[PBEsol] tetragonal BaInAuGe2 (space group I4mm), neutral V_Au center, 25-atom cell, chemical potentials of the pure elements: formation enthalpy = 1.73 eV
[HSE06] tetragonal PdCrO4 (space group I41md) (remark: doubtful: it includes the strain energy of another functional's geometry): ΔHf = -1.05 eV per atom
[r2SCAN] rhombohedral TiVC (space group R3m), (11-20) facet, 4.5 Å thick film: calculated bandgap = 0.00 eV
[LDA] rhombohedral GaAl5Sb6 (space group R3), neutral V_Al center (site 1 of 3), 48-atom cell, chemical potentials of the pure elements (remark: doubtful: it includes the strain energy of another functional's geometry): formation enthalpy = 2.70 eV
[LDA] orthorhombic BaMg2Ga6 (space group Immm): electronic DOS in a window of about ±0.4 eV centered on the Fermi energy = 0.328 states/eV per atom
[r2SCAN] RbCO2 (space group Pbam), (010) surface, 16.9 Å film: E_vac − EF = 3.88 eV
[HSE06] tetragonal Hf4MoPd3 (space group P4/mmm), (110) facet, 11.5 Å thick film: electronic DOS in a window of about ±0.2 eV centered on the Fermi energy = 0.697 states/eV per atom
[PET-MAD-S 1.6 (machine-learned potential)] rhombohedral Ga2AlB5N8 (space group R3m): Hill shear modulus = 174.0 GPa, modulus of elasticity (Hill average) = 432.9 GPa, c11 = 502.9 GPa, c12 = 170.3 GPa, c13 = 108.8 GPa, c33 = 780.1 GPa
[PBEsol] Au4Ag5InSn2 (space group P3m1), Ga substituting for Sn (site 1 of 2), 1 in 8: ΔE_sub = -0.43 eV
[HSE06] trigonal RhPt2Ga2 (space group P-3m1), (10-11) facet, 8.8 Å thick film: electronic DOS in a window of about ±0.2 eV centered on the Fermi energy = 0.322 states/eV per atom
[HSE06] cubic RhNiCuGa (space group F-43m), (110) facet, 4.1 Å thick film (remark: doubtful: it includes the strain energy of another functional's geometry): γ_surf = 1.78 J m⁻²
[HSE06] ZnO (space group F-43m), Ni substituting for Zn, 1 in 27 (remark: doubtful: it includes the strain energy of another functional's geometry): ΔE_sub = 1.16 eV
[r2SCAN+SOC] monoclinic Y4PSe2S (space group P2/m), Cl_S center, 1 out of 4: electronic DOS in a window of about ±0.4 eV centered on the Fermi energy = 0.379 states/eV per atom
[PBEsol] tetragonal SrRhGeSi2 (space group I4mm), neutral V_Sr center, supercell size: 25 atoms: electronic DOS in a window of about ±0.4 eV centered on the Fermi energy = 0.441 states/eV per atom
[rev-vdW-DF2] SrLaCoH6 (space group F-43m) (remark: doubtful): largest local magnetic moment (spin contribution) = 0.524 Bohr magnetons
[GW (G₀W₀@HSE06)] tetragonal AgBO2 (space group I-42d): calculated maximum gap around the Fermi energy = 3.357 eV, calculated HOMO-LUMO gap = 3.357 eV
[r2SCAN+rVV10] triclinic MoPt2SeS4Te (space group P1): ΔHf = -0.42 eV per atom
[PET-OMat-S (machine-learned potential)] TaFe4Al3 (space group P4/mmm): c44 = 105.8 GPa, Poisson's ratio (Voigt–Reuss–Hill average) = 0.273, longitudinal sound speed in the polycrystalline material = 6.261 km/s, transverse elastic wave velocity in the polycrystal = 3.500 km/s, elastic Debye temperature θD = 499.7 K
[r2SCAN] triclinic In6NP2As3 (space group P1): lattice parameter a = 4.136 Å, b = 7.186 Å, length of lattice vector c = 10.94 Å
[r2SCAN] Fr2TlRhF6 (space group Fm-3m), (110) surface, 13.1 Å film: γ_surf = 0.29 J m⁻²
[SOGGA] V4InC2As (space group P-6m2), Cr substituting for V (site 2 of 2), 1 in 16: ΔE_sub = 0.86 eV
[r2SCAN] LaHI2, neutral H vacancy in a sheet, 64-atom cell, from the pure elements: formation enthalpy = 1.03 eV
[HSE06] tetragonal Cu2CrS4 (space group I-42m): calculated minimum vertical band gap = 1.421 eV, reciprocal of the direction-averaged inverse hole effective mass = 0.678 m_0
[HSE06] Cs2NaFeH6 (space group P-3m1): magnetic moment = 0.10 Bohr magnetons per atom
[PBEsol] tetragonal Al3PAs2 (space group I-4m2), (100) facet, 6.0 Å thick film: valence band maximum below the vacuum level = 5.44 eV
[PET-OMat-S (machine-learned potential)] rhombohedral YZrP2 (space group R-3m), (11-20) facet, 13.3 Å thick film: γ_surf = 1.42 J m⁻²
[PET-OMAD-S (machine-learned potential)] monoclinic Y3Pd8Cu (space group Cm), neutral C_i center, 36-atom cell, chemical potentials of the pure elements: formation enthalpy = 1.25 eV
[r2SCAN+D3(BJ)] triclinic ordered BTe0.5Se0.5S (space group P-1) (remark: doubtful: the cell and its end members may not have kept one structure): ΔE_mix vs. P-1 BSeS and P-1 BTeS = -0.099 meV atom⁻¹
[vdW-DF3-opt1] tetragonal In2PbF4 (space group I4/mmm), sheet, layer number N = 1: ΔHf = -2.00 eV per atom
[HSE06] LaNi6Ge4 (space group P-6m2), neutral Ge vacancy (10-fold site), 33-atom cell: electronic DOS in a window of about ±0.4 eV centered on the Fermi energy = 0.436 states/eV per atom
[PET-OMAD-S (machine-learned potential)] LaScZn2 (space group P4/mmm), (110) surface, 4.9 Å film: γ_surf = 0.95 J m⁻²
[PBEsol] Heusler Rh2CuSn (space group Fm-3m), (110) surface, 4.3 Å film: electronic DOS in a window of about ±0.2 eV centered on the Fermi energy = 1.215 states/eV per atom